Calculated properties

TiPd4 [I4/m] | DFT (LDA) | density of states N(E) averaged over approximately EF ± 0.2 eV: 1.012 states/eV per atom
tetragonal B₃N₂P [I-4m2], under 3 GPa pressure | DFT (r2SCAN) | volume change: -1.062 %
monoclinic ordered Cd₀.₇₅Hg₀.₂₅SnS [Cm], uniaxial ε_[001] = +2%, ε⊥ = 0 | r2SCAN-L | density of states N(E) averaged over approximately EF ± 0.4 eV: 0.212 states/eV per atom
alpha-quartz germanium dioxide, +3% (0001) biaxial strain | hybrid DFT (HSE06) | computed minimum vertical band gap: 5.512 eV | strain energy per atom: 5.322 meV atom⁻¹ | mean in-plane stress (negative in compression): 1.995 GPa; vs expt.: unstrained GeO2 (hexagonal, quartz type, P3121): band gap = 6.6 eV